compound & space group & method & remark & top zone-centre optical mode [cm⁻¹] \\
\hline
NaBeF$_{3}$ & #20 & r²SCAN+rVV10 & without LO-TO splitting & 968 \\
SnSiF6 & P1 & GGA-PBEsol & without LO-TO splitting & 715 \\
wolframite-type GaTaO$_{4}$ & #13 & r²SCAN & without LO-TO splitting & 841 \\
Na$_{2}$LiAlF$_{6}$ & #33 & r²SCAN+rVV10 & without LO-TO splitting & 710 \\
Ba$_{4}$OBr$_{3}$Cl$_{3}$ & #186 & r²SCAN+rVV10 & without LO-TO splitting & 329 \\
TlPaO$_{4}$ & #115 & GGA-PBEsol & without LO-TO splitting & 548 \\
Bi$_{2}$O$_{2}$(C$_{4}$O$_{4}$) & #12 & r²SCAN+rVV10 & without LO-TO splitting & 1812 \\
Ba[BO(OH)$_{2}$]$_{2}$ & #12 & r²SCAN & without LO-TO splitting & 2886 \\
CdZrF$_{6}$ & #148 & r²SCAN+rVV10 & without LO-TO splitting & 613 \\
NaIOF$_{2}$ & #63 & r²SCAN & without LO-TO splitting & 565 \\
CaCu$_{2}$S$_{2}$ & #164 & r²SCAN+rVV10 & without LO-TO splitting & 313 \\
MgP$_{4}$ & #14 & r²SCAN+rVV10 & without LO-TO splitting & 492 \\